First-principles data

hydroxylated monoclinic HfO2(-111), with 2.3 terminal OH and 2.3 bridging OH per nm², Xe atom (bonded to Hf of the surface) of reacted XeF2 (split into Xe (on Hf) and 2 × F (on Hf)), coverage 0.76 per nm² / HSE06 ΔSCF on r2SCAN+rVV10 geometries (remark: not checked against measurements; other products may be lower) / Xe 3d5/2 binding energy shift relative to Xe bonded to 2 F in gas-phase XeF<sub>2</sub>: -4.17 eV